DFT results

PBEsol gives a Zn atom occupying a Si lattice site (Zn_Si) in zinc-blende carborundum (neutral, 2 unpaired electrons) (remark: rough, as its spin state depends on the k-points) an on-site force constant of Zn along the softest direction of 7.3 eV/Å², an intermediate principal value of the onsite force-constant tensor Φ_ii of the zinc atom of 7.3 eV/Å² and an on-site force constant of Zn along the stiffest direction of 14.5 eV/Å².
r²SCAN gives zinc-blende ZnTe an on-site IFC of Zn (isotropic) of 5.2 eV/Å².
PBEsol gives a Zn atom occupying an In lattice site (Zn_In) in bixbyite diindium trioxide (C2-symmetric In site, charge -1) an on-site force constant of Zn along the softest direction of 4.7 eV/Å², an intermediate principal value of the onsite force-constant tensor Φ_ii of the zinc atom of 6.9 eV/Å² and an on-site force constant of Zn along the stiffest direction of 7.9 eV/Å².
PBEsol predicts that the Zn interstitial (Zn_i) in zinc-blende aluminium arsenide (space group F-43m) (charge +2) has an on-site IFC of Zn (isotropic) of 5.1 eV/Å².